Calculated properties

Within optB88-vdW, Ti6AlSn (P4/mmm) is found to have a ΔH_f of -0.3 eV per atom.